We ran RPBE//r2SCAN+rVV10 on the reaction SiH2(g) + H* → SiH3* (insertion in a surface bond) at a surface Si atom on hydrogen-passivated silicon (001) 2×1 surface with one buried P atom just under the reaction site (2.36 nm² supercell) (remark: not checked against measurements; a structure isn't fully relaxed) and found that its product energy referenced to the separated reactants is -2.41 eV. We ran rev-vdW-DF2//r2SCAN+rVV10 on the reaction MoCl5 → MoCl4* + Cl* at a full inhibitor layer of imidazole (bound by imidazole → C3H3N2* + ½ H2; 5.9 per nm²), less one molecule per cell, on bare Mo(110) (1.54 nm² cell) (remark: not checked against measurements) and found that its reaction energy from the separated reactants to the adsorbed products is -3.34 eV. We ran optB88-vdW//rev-vdW-DF2 on *Co(CH2CHCH2)(CO) → *Co(CO) + *CH2CHCH2 on the Si-terminated (111) facet of CoSi2 (remark: this method puts whole depositions too far uphill) and found that its reaction energy at infinite separation of the adsorbed species is -0.28 eV. When the reaction Si-Si + NH3 → Si-NH2 + H-Si of one molecule with one Si-Si bond in glassy SiO_x at x = 1.5 (Si44O66 structural model) (at one 2.34 Å bond picked as typical, with the attacked Si bonded to 2 O and 2 Si, and the leaving Si to 4 Si at angles of 96°, 97° and 104° to the bond) is calculated with r2SCAN on r2SCAN+rVV10 geometries (remark: the same calculation in r2SCAN+rVV10 missed its lab check on reaction energies; the glass is a bond-switching model), the ΔrE relative to the infinitely separated molecule and glass, negative if exoergic is 0.82 eV. We ran r2SCAN+rVV10 on the reaction GeH2* → GeH* + H* (decomposition of an adsorbed fragment; the group's H moves to a surface Ge atom that is bonded to its site) bridging neighbouring atoms of two dimers in one row (Si and Si) on otherwise clean Si0.5Ge0.5(001)-2×1, strained to the lattice of Si (−2.0%) (2.36 nm² cell) (remark: not checked against measurements; a state with two lone dangling bonds may have a lower, spin-polarized form; one random arrangement of the alloy; other bonds change too) and found that its E_rxn is -0.22 eV. We ran r2SCAN+rVV10//rev-vdW-DF2 on the reaction TaNF2* → TaNF* + F* on N-terminated ε-TaN(10-11) (remark: this method puts whole depositions too far uphill) and found that its reaction energy at infinite separation of the adsorbed species is -0.10 eV. We ran RPBE//r2SCAN+rVV10 on the etch step (*Si)2(*SiF)SiF → the surface without it + SiF2(g) (SiF2 leaving, with its neighbour's F; once the site has reacted with 1 F2) on clean Si(100)-p(2×2) with buckled dimers (1.18 nm² supercell) (remark: r2SCAN+rVV10 missed its lab check on desorption; for the first to leave a perfect terrace; other bonds change too) and found that its reaction energy to the separated products is 3.79 eV. When the reaction Al(CH3)2(Cp)* → Al(CH3)2* + (Cp)* on Al/Ni-terminated NiAl(110) is calculated with RPBE//rev-vdW-DF2 (remark: this method puts whole depositions too far uphill), the reaction energy at infinite separation of the adsorbed species is -0.37 eV. We ran rev-vdW-DF2 on r2SCAN+rVV10 geometries on the reaction Hf-O + NH3 → Hf-NH2 + H-O of one molecule with one Hf-O bond in amorphous phase of HfSiO4 (one site selected for a low-lying transition state and product, d(Hf–O) = 1.97 Å, ∠Hf–O–Hf = 107°, attacked Hf with 6 O neighbors, leaving O with 2 Hf) (remark: the same calculation in r2SCAN+rVV10 missed its lab check on reaction energies; a learned potential made the glass; other bonds change too; the search is unsure in glasses with a metal; the attacked bond doesn't fully break) and found that its ΔrE relative to the infinitely separated molecule and glass, negative if exoergic is -0.84 eV. When the reaction CoH(tmeda)Cl* + H* → Co(tmeda)Cl* + H2* on Al/Co-terminated CoAl(110) (tmeda: tetramethylethylenediamine) is calculated with rev-vdW-DF2 (remark: this method puts whole depositions too far uphill; the program warned about an electronic state), the reaction energy at infinite separation of the adsorbed species is 1.43 eV. When the reaction Ge-H* + GeH4 → Ge-GeH3* + H2 on Ge(100)-2×1:H, with a single H on every dimer atom (surface cell area 1.28 nm²) is calculated with HSE06-D3(BJ)//r2SCAN+rVV10 (remark: not checked against measurements; other bonds change too), the reaction energy from the separated reactants to the adsorbed products is -0.58 eV, the ΔE, separated reactants → separated products is -0.53 eV and the gaseous product desorption energy is 0.05 eV. When the etch step O3(g) → O (on 3 Mo) + O2 (near the surface, with no covalent bond to it) (O3 breaking its O-O bond) on monolayer MoS2, with one top S in 16 missing (1.40 nm² supercell) is calculated with ωB97M-V//r2SCAN+rVV10 (remark: not checked against measurements), the energy of reaction, separated reactants to product is -6.53 eV.